TaW2Mo (space group C2/m), C2/m atomic arrangement with 44% mixed pairs / r2SCAN+rVV10 / mean density of states in a window of roughly ±0.4 eV centred on E_F: 0.410 states/eV per atom
hcp Mg / PET-OMat-S (machine-learned potential) / Voigt–Reuss–Hill shear modulus: 19.68 GPa / E_Hill: 48.84 GPa / elastic tensor component C11: 59.51 GPa / elastic tensor component C12: 19.12 GPa / elastic tensor component C13: 17.30 GPa / elastic tensor component C33: 56.54 GPa; vs measured: shear modulus 17.3 GPa (hcp, polycrystal), Young's modulus 45 GPa (hcp, 298 K), C11 59.7 GPa (hexagonal, single crystal, 293 K, ultrasonic), C12 26.2 GPa (hexagonal, single crystal, 293 K, ultrasonic), C13 21.7 GPa (single crystal, 298 K, adiabatic, ultrasonic pulse), C33 61.7 GPa (hcp, single crystal, 298 K)
AgCuAl2 (space group P-6m2), (0001) biaxial strain, ε_∥ = -1.5%, ε_⊥ = 0 / EAM (force field) (remark: doubtful: it relaxed to a cell whose proportions differ from the given one's by over 8%; without LO-TO splitting) / highest Γ-point phonon frequency: 286 1/cm
B20 MnSi, uniaxial strain ∥ [110]: -1.2% / DFT (PBEsol) / net magnetization: 0.45 Bohr magnetons per atom; vs measured: unstrained MnSi (P213): saturation moment per atom 0.2 μB (magnetization measurement)